First-principles data

crystal & symmetry & case & theory & result \\
\hline
monoclinic iron titanium trioxide & C2 & - & r2SCAN+U & computed band-gap energy 1.29 eV \\
monoclinic SrMnP₂O₈ & C2/c & - & r2SCAN+U & ΔV/V0 on Li insertion 9.2 %; average lithium insertion voltage 3.55 V; mean binding energy of lithium atoms occupying interstitial voids 3.55 eV per atom; energy of the Li-filled structure relative to competing phases 31 meV atom⁻¹; average Li intercalation voltage 3.55 V \\
triclinic Sn₇AlZn₂ & P-1 & - & r2SCAN & computed band-gap energy 0.00 eV \\
hexagonal Ni₅Sr & P6/mmm & u: 5.0 & PBEsol+Gutzwiller with U = 5 eV & quasiparticle mass renormalisation m*/m_DFT within the Gutzwiller approximation (GA) 1.11; γ per f.u. (Gutzwiller) 26.8 mJ/(mol K²); single-axis root-mean-square local moment of the most magnetic atom in the Gutzwiller approximation 1.02 μB \\
cubic GaCuNiLi & F-43m & - & r2SCAN & volumetric mass density 7.05 g/cc; energy relative to competing phases 37 meV atom⁻¹; crystal binding energy relative to isolated atoms 3.47 eV per atom; total density of states (TDOS) at EF 0.40 per eV per atom \\
Ca4Ir & Fd-3m & - & r2SCAN & volumetric mass density 2.81 g/cc; energy relative to competing phases 279 meV atom⁻¹; crystal binding energy relative to isolated atoms 3.09 eV per atom; total density of states (TDOS) at EF 0.43 per eV per atom \\
rhombohedral Ti₆MgN₃ & R-3m & - & r2SCAN & mean atomic volume 13.2 Å³/atom \\
CsZn4P3 & P4/mmm & - & HSE06 & computed min. direct gap 0.90 eV \\